DFT results

r2SCAN run on hcp Fe (P63/mmc), interstitial F finished: binding energy of a single interstitial F atom = 2.00 eV, volume change on inserting one F atom = 12.7 Å^3, change in total magnetization of the cell upon insertion of one F atom = 1.03 Bohr magnetons
HSE06 run on La16Mo7O44(SeO4) (Cm) finished: heat of formation = -2.9 eV per atom
an optimally tuned hybrid (PBE-based) run on chalcopyrite silver indium diselenide (I-42d) finished: tuned short-range exact-exchange mixing parameter = 30.9 %, spread of the Wannier function used for tuning = 2.49 Å²
r2SCAN run on CuZnAuSiTeSe2S (P21) finished: magnetization M = 0.0 μB/atom